First-principles data

Task: estimate the optB88-vdW result for Zr8In2C3N3 in P-3m1.
Answer: density of states within about 0.4 eV of the Fermi level 0.277 states/eV per atom

Q: What does HSE06 give for a neutral Zn vacancy in Zn3Al2Te6 in R3 (33-atom cell, from the pure elements) (remark: doubtful: it includes the strain energy of another functional's geometry)?
A: The defect formation energy is 1.94 eV.

Q: What does HSE06 give for Mn substituting for Ta in TaTe4 in C2/c (1 in 6) (remark: doubtful: the moment doesn't fit the electron count, so bands are partly filled on this k-mesh)?
A: The theoretical gap between filled and empty levels is 0.000 eV, the net spin moment of the cell is 5 μB and the largest spin moment on one atom is 4.239 μB.

Q: What does LDA give for P_Se (next to 6 Pb) in Pb3SnS2Se2 in Pmm2 (substitution level 1/8)?
A: The substitution energy is 1.45 eV.

Task: estimate the AM05 result for Cl_O in cubic antiperovskite Ba3SnO (substitution level 1/8) (remark: doubtful).
Answer: net spin moment of the cell 0.003 μB and largest spin moment on one atom 0.000 μB

Q: What does PBEsol give for Zn_Tl (9-fold site) in GdTl9Te6 in I4/m (substitution level 1/18)?
A: The lattice constant a is 8.774 Å, the lattice constant c is 12.99 Å, the mean distance from the doped site to its 9 nearest neighbours is 3.283 Å and the change in volume per atom is -0.461 %.

Task: estimate the HSE06+D3(BJ) result for V_Sb^× (site 2 of 3) in Sb3AsTe3 in C2/m (relative to the pure elements, supercell of 42 atoms) (remark: doubtful: it includes the strain energy of another functional's geometry).
Answer: defect formation energy 1.46 eV

Task: estimate the HISS result for the (100) surface of LaScRhSi2 in I-4m2 (4.2 Å film).
Answer: work function 2.61 eV

Q: What does r2SCAN+rVV10 give for V_S^× (site 2 of 4) in PbSn3S4 in Pm (relative to the pure elements, supercell of 32 atoms)?
A: The defect formation energy is 2.36 eV.

Q: What does HSE06+D3(BJ) give for a sheet of TaMoSe4 in Pm (3 layers)?
A: The theoretical band gap is 0.00 eV.

Q: What does PBEsol give for a neutral B-on-P antisite (site 2 of 2) in B2NP in R3m (32-atom cell)?
A: The density of states within about 0.4 eV of the Fermi level is 0.074 states/eV per atom.

Task: estimate the HSE06 result for In substituting for Zn in Zn2SbNi3O8 in R-3m (1 in 4) (remark: not the ground state; doubtful: it includes the strain energy of another functional's geometry).
Answer: substitution energy -0.87 eV

Q: What does SOGGA give for V_Se^× (site 2 of 2) in a sheet of ordered MoS1.25Se0.5Te0.25 (36-site supercell) (remark: doubtful)?
A: The electron affinity is 4.29 eV.

Q: What does r2SCAN+D3(BJ) give for MgSn3Zn2O6 in Cm?
A: The lattice constant a is 13.99 Å, the lattice constant b is 5.363 Å and the lattice constant c is 5.207 Å.

Q: What does HSE06 give for Nb3VO8 in C2/m?
A: The largest spin moment on one atom is 2.494 μB.

Task: estimate the vdW-DF2 result for MgLa3In12 in P4/mmm.
Answer: density of states within about 0.4 eV of the Fermi level 0.477 states/eV per atom